Simulation summary

With MACE-MPA-0 (machine-learned potential), we obtain for WPd6Ga [P4/mmm, #123] an elastic constant C44 of 96.12 GPa, a Poisson's ratio (Hill average) of 0.310, a longitudinal speed of sound in a polycrystal of 4.842 km/s, a transverse speed of sound in a polycrystal of 2.542 km/s and an elastic Debye temperature of 341.8 K.

With MACE-MPA-0 (machine-learned potential), we obtain for CaMgIn2Al [I-4m2, #119] an elastic constant C44 of 17.48 GPa, a Poisson's ratio (Hill average) of 0.335, a longitudinal speed of sound in a polycrystal of 3.883 km/s, a transverse speed of sound in a polycrystal of 1.933 km/s and an elastic Debye temperature of 218.6 K.

With PET-OMat-S (machine-learned potential), we obtain for NbTa2VC3 [R3m, #160] an elastic constant C44 of 43.96 GPa, a Poisson's ratio (Hill average) of 0.339, a longitudinal speed of sound in a polycrystal of 5.830 km/s, a transverse speed of sound in a polycrystal of 2.877 km/s and an elastic Debye temperature of 421.1 K.

With PET-OMat-S (machine-learned potential), we obtain for CaPd4In2Sn [R-3m, #166] an elastic constant C44 of 14.57 GPa, a Poisson's ratio (Hill average) of 0.383, a longitudinal speed of sound in a polycrystal of 3.656 km/s, a transverse speed of sound in a polycrystal of 1.592 km/s and an elastic Debye temperature of 200.4 K.

With PET-OMat-S (machine-learned potential), we obtain for MoPt2Cd [P4/mmm] an elastic constant C44 of 55.99 GPa, a highest zone-centre vibration of the computed cell of 220.7 cm⁻¹, a Poisson's ratio (Hill average) of 0.338, a longitudinal speed of sound in a polycrystal of 4.112 km/s, a transverse speed of sound in a polycrystal of 2.033 km/s and an elastic Debye temperature of 267.0 K.

With PET-OMat-S (machine-learned potential), we obtain for Zn6S5Te [R3, #146] an elastic constant C44 of 24.60 GPa, a Poisson's ratio (Hill average) of 0.298, a longitudinal speed of sound in a polycrystal of 4.833 km/s, a transverse speed of sound in a polycrystal of 2.594 km/s and an elastic Debye temperature of 309.5 K.

Calculations on NaScAsH [P6_3mc, #186] (on the lattice of NaAlAsH) with MACE-MPA-0 (machine-learned potential) yield an elastic constant C44 of 23.26 GPa, a Poisson's ratio (Hill average) of 0.392, a longitudinal speed of sound in a polycrystal of 4.706 km/s, a transverse speed of sound in a polycrystal of 1.987 km/s and an elastic Debye temperature of 250.9 K.

Calculations on Ga4PAsSb2 [I-42m, #121] with PET-OMat-S (machine-learned potential) yield an elastic constant C44 of 43.12 GPa, a Poisson's ratio (Hill average) of 0.240, a Vickers hardness (empirical estimate) of 5.073 GPa, a longitudinal speed of sound in a polycrystal of 4.423 km/s, a transverse speed of sound in a polycrystal of 2.587 km/s and an elastic Debye temperature of 288.4 K.

Calculations on Ru6Al4CuNi [P3m1, #156] with PET-OMat-S (machine-learned potential) yield an elastic constant C44 of 55.58 GPa, a Poisson's ratio (Hill average) of 0.314, a longitudinal speed of sound in a polycrystal of 5.909 km/s, a transverse speed of sound in a polycrystal of 3.079 km/s and an elastic Debye temperature of 426.7 K.

Calculations on LaRuPb [P4/nmm, #129] with PET-MAD-S 1.6 (machine-learned potential) yield an elastic constant C44 of 13.43 GPa and a Poisson's ratio (Hill average) of 0.329.

With GGA-PBEsol, we obtain for FrKNaBi [P-3m1] an elastic constant C44 of 7.23 GPa, a Poisson's ratio (Hill average) of 0.237, a longitudinal speed of sound in a polycrystal of 2.030 km/s, a transverse speed of sound in a polycrystal of 1.192 km/s and an elastic Debye temperature of 111.5 K.

Calculations on KMnF2Cl2 [P4/mmm, #123] with MACE-MPA-0 (machine-learned potential) yield an elastic constant C44 of 17.18 GPa, a Poisson's ratio (Hill average) of 0.233, a longitudinal speed of sound in a polycrystal of 5.308 km/s, a transverse speed of sound in a polycrystal of 3.134 km/s and an elastic Debye temperature of 369.4 K.

Calculations on rhombohedral perovskite KNbO3 with MACE-MPA-0 (machine-learned potential) yield an elastic constant C44 of 25.81 GPa, a Poisson's ratio (Hill average) of 0.361, a longitudinal speed of sound in a polycrystal of 5.545 km/s, a transverse speed of sound in a polycrystal of 2.583 km/s and an elastic Debye temperature of 361.7 K.

With EAM (force field), we obtain for ZrPt5Ag2 [I4/mmm, #139] an elastic constant C44 of 41.45 GPa, a Poisson's ratio (Hill average) of 0.415, a longitudinal speed of sound in a polycrystal of 3.460 km/s, a transverse speed of sound in a polycrystal of 1.321 km/s and an elastic Debye temperature of 176.0 K.

Calculations on ScZr4TiGe4 [P4/m, #83] with PET-OMat-S (machine-learned potential) yield an elastic constant C44 of 92.01 GPa, a Poisson's ratio (Hill average) of 0.256, a longitudinal speed of sound in a polycrystal of 5.614 km/s, a transverse speed of sound in a polycrystal of 3.215 km/s and an elastic Debye temperature of 397.5 K.

With MACE-MPA-0 (machine-learned potential), we obtain for Co5Ge [P-3m1, #164] (remark: doubtful: the cell is unstable against strain in DFT) an elastic constant C44 of 45.79 GPa, a Poisson's ratio (Hill average) of 0.403, a longitudinal speed of sound in a polycrystal of 5.481 km/s, a transverse speed of sound in a polycrystal of 2.213 km/s and an elastic Debye temperature of 331.6 K.

Calculations on Co2AgCu2 [R-3m] with SevenNet-0 (machine-learned potential) yield an elastic constant C44 of 30.48 GPa, a Poisson's ratio (Hill average) of 0.367, a longitudinal speed of sound in a polycrystal of 4.774 km/s, a transverse speed of sound in a polycrystal of 2.190 km/s and an elastic Debye temperature of 313.2 K.

With PET-OMat-S (machine-learned potential), we obtain for Y2IrCo [P4/mmm, #123] an elastic constant C44 of 43.96 GPa, a Poisson's ratio (Hill average) of 0.317, a longitudinal speed of sound in a polycrystal of 4.308 km/s, a transverse speed of sound in a polycrystal of 2.232 km/s and an elastic Debye temperature of 275.7 K.

Calculations on Y2Mn3CoSi4 [P-4m2, #115] with PET-OMat-S (machine-learned potential) yield an elastic constant C44 of 88.23 GPa, a Poisson's ratio (Hill average) of 0.258, a longitudinal speed of sound in a polycrystal of 6.320 km/s, a transverse speed of sound in a polycrystal of 3.610 km/s and an elastic Debye temperature of 479.6 K.

Calculations on WMoCo8Al2 [P3m1, #156] with SevenNet-l3i5 (machine-learned potential) yield an elastic constant C44 of 24.80 GPa, a Poisson's ratio (Hill average) of 0.381, a longitudinal speed of sound in a polycrystal of 5.444 km/s, a transverse speed of sound in a polycrystal of 2.389 km/s and an elastic Debye temperature of 349.4 K.

Calculations on Pd2Ag3 [R-3m] with SevenNet-l3i5 (machine-learned potential) yield an elastic constant C44 of 31.09 GPa, a Poisson's ratio (Hill average) of 0.358, a longitudinal speed of sound in a polycrystal of 4.002 km/s, a transverse speed of sound in a polycrystal of 1.879 km/s and an elastic Debye temperature of 245.7 K.

With MACE-MPA-0 (machine-learned potential), we obtain for Ga4Al3NAs6 [R3m, #160] an elastic constant C44 of 28.40 GPa, a Poisson's ratio (Hill average) of 0.375, a Vickers hardness (empirical estimate) of 3.168 GPa, a longitudinal speed of sound in a polycrystal of 4.832 km/s, a transverse speed of sound in a polycrystal of 2.161 km/s and an elastic Debye temperature of 260.1 K.

Calculations on CrRhPd6 [P4/mmm, #123] with PET-OMat-S (machine-learned potential) (remark: not the ground state) yield an elastic constant C44 of 91.73 GPa, a Poisson's ratio (Hill average) of 0.240, a longitudinal speed of sound in a polycrystal of 4.273 km/s, a transverse speed of sound in a polycrystal of 2.498 km/s and an elastic Debye temperature of 335.7 K.

Calculations on Ba4Zn6TlCdSn8 [I-42m, #121] with PET-OMat-S (machine-learned potential) yield an elastic constant C44 of 22.12 GPa, a Poisson's ratio (Hill average) of 0.307, a longitudinal speed of sound in a polycrystal of 3.105 km/s, a transverse speed of sound in a polycrystal of 1.639 km/s and an elastic Debye temperature of 180.2 K.